r2SCAN on HSE06 geometries run on 4H-carborundum, (C(i) + C(i)) complex, 4H, q = +1, S = 1/2, approx. Cs point group finished: total spin population on the C atoms = 0.78 electrons, total spin population on the Si atoms = 0.22 electrons